Computed values

- additional cobalt atom in the amorphous TiO2 matrix, defect charge +3, ensemble average over cells: r2SCAN+rVV10 on r2SCAN geometries (remark: not checked against measurements; a learned potential made the glass; an electronic state is unsure) barrier for 10 Å migration out of its deepest site 2.09 eV
- an isolated pair of neutral K and Ta atoms, lowest electronic state found, relative to the separate atoms: scalar-relativistic r2SCAN (remark: not checked against measurements; lacks spin-orbit coupling, which matters here) potential energy of interaction with the atoms 2.8 Å apart -0.663 eV
- WSe2 multilayer made of 4 monolayers ordered AbA, BaB, AcA, CaC from bottom to top, atomic planes listed from the bottom, A/B/C for anions and a/b/c for cations: r2SCAN+rVV10 (remark: not checked against measurements) areal binding energy per interlayer interface 22.25 meV/Å^2, potential step (top vacuum minus bottom vacuum) -49.3 mV, out-of-plane dipole moment per unit area P_2D (positive upward) -0.437 pC/m
- [Cr(OH)(H2O)4]⁺(aq) = [Cr(OH)2(H2O)3](aq) + H⁺(aq): LC-ωPBE-D3(BJ)/SMD//B3LYP-D4 with no outer waters and a literature proton hydration energy (remark: the same calculation in ωB97M-V/SMD missed its lab check; the method's mean absolute error on like measurements is 4.1 log units) acid ionization constant (pK_a) at 25 °C 12.4
- coherently strained Pd on W(100): GGA-PBEsol (remark: the same calculation in r2SCAN+rVV10 missed its lab check on wetting) incremental formation energy per atom of layer 1 vs. unstrained bulk metal (negative values indicate wetting) -1.15 eV, energy cost per atom of growing monolayer 2 from strain-free bulk metal -0.29 eV, energy cost per atom of growing monolayer 3 from strain-free bulk metal 0.26 eV, change in surface energy on adding the first monolayer, relative to the bulk metal -1.85 J/m^2, binding energy per atom of the first monolayer relative to free atoms (positive = bound) 5.59 eV, energy of the substrate-capped first monolayer relative to the uncapped overlayer, per film atom 2.36 eV
- α-quartz SiO2 (P3221), Ga on Si's site, charge +1, spin 1, about C1 symmetry, nucleus: Si with 4 O at 1.58 to 1.69 Å, 1.69 Å from the atom with the most spin, the higher in isotropic coupling's size of 2 such: HSE (remark: HSE06, which gave the structure, may spread the hole too far; the isotropic part lacks core polarization) smallest-magnitude principal value of the ²⁹Si hyperfine tensor 16.0 MHz, intermediate-magnitude principal value of the ²⁹Si hyperfine tensor 16.9 MHz, ²⁹Si HF tensor principal value Aii (largest in magnitude) 17.6 MHz
- amorphous In-Zn-O with In:Zn = 1:2, O atom (bonded to 4 Zn; 3.00 Å from the defect) at an O vacancy holding one H (charge +1; as H on metal; the missing O was bonded to 1 In and 3 Zn; nearest metals Zn at 1.6 Å, Zn at 2.3 Å, In at 2.3 Å, Zn at 2.9 Å and Zn at 3.6 Å): LAK on r2SCAN geometries (remark: such values missed their lab check; a learned potential made the glass; includes a lasting rearrangement of the glass) nuclear quadrupole coupling constant C_Q of ¹⁷O 2.28 MHz
- fragmentation SiCl3CH3(a) → CH3(a) + SiCl3(a) on (210)-oriented HfSi with silicon termination (axis convention b < c < a): optB88-vdW//rev-vdW-DF2 (remark: the same calculation in rev-vdW-DF2 missed its lab check; only an estimate, as no saddle converged) ETS − EIS, with the adsorbed reactant as initial state 0.88 eV, ETS − E(gas-phase reactant) 0.08 eV
- Ir_4 cluster supported on a WS2 monolayer, most stable structure located, not reacted with the substrate: rev-vdW-DF2 (remark: the same calculation in r2SCAN+rVV10 missed its lab check) −E_form per atom of the adsorbed cluster, relative to isolated adatoms (positive = stable) 1.48 eV, adatom detachment energy (one atom, final state an isolated adatom) 2.47 eV, formation energy per atom relative to the bulk metal 3.15 eV, per-atom atomization energy of the supported cluster, to free atoms and the bare surface 4.56 eV
- intermetallic Pd3In (#221), (110) single crystal, in-plane transport perpendicular to [001], fully diffuse surface scattering (p = 0): r2SCAN + a Boltzmann size-effect model (remark: not checked against measurements; its bulk resistivity comes from a calculation that missed its lab check) ρ_film (5 nm, 295 K) 22.8 μΩ·cm, ρ_film (10 nm, 295 K) 16.3 μΩ·cm, ρ_film (20 nm, 295 K) 13.0 μΩ·cm
- dissociative (e,2e) reaction of gas-phase SiHBrI leading to neutral SiBrI and the H⁺ ion: CCSD(T)//ωB97X-D3(BJ) (remark: not checked against measurements) thermodynamic threshold energy at 0 K 15.66 eV
- a-InGaZnO4 (cooling rate 270 K/ps), In atom (bonded to 6 O; 3.76 Å from the defect) at interstitial H (charge -1; as H on metal; nearest metals Zn at 1.7 Å, In at 1.8 Å, Ga at 3.0 Å, Zn at 3.0 Å and Ga at 3.5 Å): LAK on r2SCAN geometries (remark: such values missed their lab check, which had only other elements; a learned potential made the glass; usually not the lowest form at this charge) C_Q(¹¹⁵In) -174 MHz
- bare Ru(0001), reaction Hf(NMe2)4 → Hf(NMe2)3* + NMe2* (Hf(NMe2)4 = tetrakis(dimethylamido)hafnium) at a full inhibitor layer of CF3COOH (bound by CF3COOH → C2O2F3* + ½ H2; 6.3 per nm²), less one molecule per cell,, 1.57 nm² cell, gas at 10 Pa: transition-state theory on rev-vdW-DF2//r2SCAN+rVV10 (remark: not checked against measurements; the adsorbed precursor is ionized, so this holds only at about one per cell; the inhibitors move aside, over an unknown barrier; with estimated vibrations) log10 of the forward rate constant from the adsorbed state (s⁻¹) at 250 °C -11.8
- zinc-blende GaP (#216), Ga vacancy defect (Vac_Ga), lowest-energy configuration for each charge state: HSE (remark: not checked against measurements) ΔEf (q = -3, EF = E_VBM) at a hydrostatic volume change ΔV/V0 = -1.5% -107 meV, ΔEf (q = -3, EF = E_VBM) at a hydrostatic volume change ΔV/V0 = +1.5% 85 meV, ΔEf at -2% biaxial strain in the (001) plane, lowest-energy defect orientation, q = -3, EF = E_VBM -437 meV, ΔEf at +2% biaxial strain in the (001) plane, lowest-energy defect orientation, q = -3, EF = E_VBM -312 meV, formation energy at -1% strain under [110] uniaxial stress relative to the unstrained crystal, charge state -3, energetically most favourable orientation, Fermi level at the valence band maximum -222 meV, formation energy at +1% strain under [110] uniaxial stress relative to the unstrained crystal, charge state -3, energetically most favourable orientation, Fermi level at the valence band maximum -71 meV
- dissociative (e,2e) reaction of gas-phase GaH3 leading to neutral GaH2 and the H⁺ ion: r2SCAN-D4//ωB97X-D3(BJ) (remark: not checked against measurements) thermodynamic threshold energy at 0 K 16.92 eV
- gas-phase dissociative electron attachment e⁻ + Ta(OEt)3 → Ta(OEt)2⁻ + OEt: ωB97M-V//ωB97X-D3(BJ) (remark: not checked against measurements; a ground state's spin is unsure; a structure keeps a stray imaginary mode) thermodynamic threshold energy at 0 K 4.42 eV
- intermetallic BaAu5 (#191), r2SCAN-optimized geometry: GGA-PBEsol G/A (ballistic) across (0001) 0.661 ×10¹⁵ S/m², G/A (ballistic) across (10-10) 0.472 ×10¹⁵ S/m², G/A (ballistic) across (11-20) 0.492 ×10¹⁵ S/m², G/A (ballistic) across (10-11) 0.635 ×10¹⁵ S/m²
- wurtzite Al0.83Sc0.17N with 4.17% Gd on the cation sublattice, cell and ions relaxed to zero stress, single Al38Sc8Gd2N48 SQS cell: DFT-LDA ε11^S (static, ⊥ c) 9.39, c-axis static dielectric constant, strain-clamped 11.80
- Cu (#225), (111) cleavage through a layer of substitutional Pt on Cu sites, Pt areal density 4.52 nm⁻², i.e. 1 per 4 in-plane primitive cells, uncharged cell, interlayer spacing 2.06 Å at the cut: PBEsol on rescaled r2SCAN geometries (remark: not checked against measurements) rigid ΔW_sep per Pt atom (doped minus pure crystal) -0.06 eV, rigid-block cohesive strength estimated at the separation of maximum traction in r2SCAN 24.3 GPa, relative change in cohesive strength vs. the pure crystal (estimated at the r2SCAN peak-stress separation) 2.7 %
- bare Si(100), with buckled dimers (p(2×2)), C atom (bonded to 3 H and Ga; one of 3 alike) of intact adsorbed GaMe3, coverage 0.85 per nm²: r2SCAN ΔSCF on r2SCAN+rVV10 geometries (remark: not checked against measurements; at best metastable, as a reacted form is lower) C 1s binding energy shift with respect to C bound to 3 H and one Ga in gaseous trimethylgallium -2.24 eV, initial-state part of the C 1s shift (relative to C bonded to 3 H and Ga in gaseous GaMe3) -0.32 eV, final-state (screening) part of the C 1s shift (relative to C bonded to 3 H and Ga in gaseous GaMe3) -1.92 eV
- a free-standing (101) film of 8 cation layers cut from polar orthorhombic (Pca21) ZrO2, polar axis c, with 3 H2O taken up on each face per 37 Å² cell: r2SCAN+rVV10 (remark: not checked against measurements; it may have no barrier to the lower form; only metastable) vertical distance from cation layer 7 to cation layer 8, counted from the surface with positive bound charge 1.879 Å
- MgO (Fm-3m), Li on Mg's site, charge -1, no free-carrier scattering, 1e20 defects/cm³: HSE06 (partly with r2SCAN force constants) + T-matrix and Boltzmann transport (remark: the same calculation in r2SCAN missed its lab check on dopants that give free carriers; the defect's scattering is probably a little low) lattice contribution to the thermal conductivity at 200 K 79.9 W/(m·K), lattice contribution to the thermal conductivity at 400 K 36.7 W/(m·K), lattice contribution to the thermal conductivity at 600 K 23.2 W/(m·K)
- bismuth iodide (Bi9I2) (#11), r2SCAN-relaxed structure, b < a < c: HSE (remark: without dispersion, so weakly bound layers or chains may lie too far apart) ρ·λ (constant-MFP model, with ρ taken as 3/Tr σ) 63.7 ×10⁻¹⁶ Ω m²
- (2×1)-reconstructed Si0.5Ge0.5(100) with each dimer atom capped by a single H, surface Si atom (bonded to 2 Si and Ge, and to O of the adsorbate; 1.3 Å below the adsorbate-free surface's top heavy atom) beside reacted N2O (split into N2 (with no bond to the surface) and O (on Si)), surface concentration Γ = 0.82 nm⁻²: PBEsol ΔSCF on r2SCAN+rVV10 geometries (remark: one random arrangement of the alloy; other products may be lower) Si 2p3/2 BE (vs. E_vac of the adsorbate-free surface, one-point calibration to experiment) 104.83 eV, ΔEB(Si 2p3/2) relative to the substrate line 0.75 eV
- hexagonal TaB2, r2SCAN-optimized geometry: LAK G/A (ballistic) across (0001) 1.35 ×10¹⁵ S/m², G/A (ballistic) across (10-10) 1.29 ×10¹⁵ S/m², G/A (ballistic) across (11-20) 1.31 ×10¹⁵ S/m², G/A (ballistic) across (10-11) 1.31 ×10¹⁵ S/m²
- wurtzite GaN (#186), interstitial S (S_i) diffusion, path: the lowest for long-range travel within one plane, charge 0: r²SCAN (remark: a rival form or path lies close; not checked against measurements) minimum eigenvalue of ΔPij = Pij(saddle) − ⟨Pij(ground state)⟩, averaged over orientations, P being the elastic dipole tensor (positive for expansion) -4.8 eV, ΔP2 (ΔP1 ≤ ΔP2 ≤ ΔP3), principal values of the saddle-point elastic dipole minus the orientation-averaged ground-state dipole, positive = expansive -3.4 eV, largest eigenvalue of ΔPij = Pij(saddle) − ⟨Pij(ground state)⟩ averaged over orientations (positive for lattice expansion) 6.3 eV
- 2H-MoS2:As (P63/mmc, 6.25% S-site substitution, [As] = 2.3×10²¹ cm⁻³), bulk layered crystal, periodic array of neutral dopants, at the undoped r2SCAN+rVV10 lattice, site symmetry 3m: r2SCAN+rVV10 (remark: not checked against measurements) mean nearest-neighbour distance of arsenic 2.528 Å, magnitude of the As off-centring from the lattice site 0.18 Å, average nearest-neighbor distance of the replaced atom in the undoped crystal 2.405 Å
- gaseous Al(N(CH3)2)2Cl, 10 Pa in 100 Pa of N2: unimolecular rate theory on r2SCAN-D4//PBE0-D3(BJ) (remark: the same calculation in ωB97M-V missed its lab check on main-group rates) log10(total rate constant/s⁻¹) for single-step unimolecular thermal decomposition at 100 °C -9.1, log10(total rate constant/s⁻¹) for single-step unimolecular thermal decomposition at 200 °C -4.3, log10(total rate constant/s⁻¹) for single-step unimolecular thermal decomposition at 300 °C -1.2, log10(total rate constant/s⁻¹) for single-step unimolecular thermal decomposition at 400 °C 1.0, temperature at which the total single-step unimolecular decomposition rate constant reaches 0.01 s⁻¹ 270 °C
- self-trapped hole center in the peroxide configuration (q = +2) in amorphous In-Ga-Zn oxide (10:1:1 cation ratio), residing within a few Å of an O atom with states at the top of the valence band, original first shell: In at 2.04, 2.06 and 2.11 Å: DD-PBE0 (remark: a learned potential made the glass; not checked against measurements, and a related check on crystals missed; a single hole may be bound too weakly; one site in one model) effective electron–electron correlation energy U -0.92 eV
- wurtzite ZnO with Li on 4.17% of the cation sites and B on 4.17% of the cation sites, stress-free, one quasi-random Zn44Li2B2O48 cell, single domain: r2SCAN+rVV10 (remark: this method missed its lab check) d33 11.7 pm/V, d31 -5.8 pm/V, d15 -13.3 pm/V, d33,f with in-plane substrate clamping, along c 5.80 pm/V
- pristine W(110), reaction Hf(OiPr)4 → Hf(OiPr)3* + OiPr* (Hf(OiPr)4 = tetraisopropoxohafnium) at a full inhibitor layer of acetic acid (bound by AcOH → C2H3O2* + ½ H2; 7.4 per nm²), surface cell area 1.48 nm², p = 10 Pa: transition-state theory on rev-vdW-DF2//r2SCAN+rVV10 (remark: not checked against measurements; from a constrained structure, not a true saddle; with estimated vibrations) log10 of the forward rate constant from the adsorbed state (s⁻¹) at 250 °C -75.7
- Rh (#225), freestanding 1.33 nm (100) film, conduction along [001] at 300 K, 7 atomic planes thick: PBEsol on rescaled r2SCAN geometries (remark: not checked against measurements) ballistic conductance normalised to width 31.6 G₀/nm, Sharvin conductance per unit area 1.85 ×10¹⁵ S/m², area-normalized ballistic conductance relative to bulk 0.772, CRTA conductivity divided by the bulk value at identical τ 0.608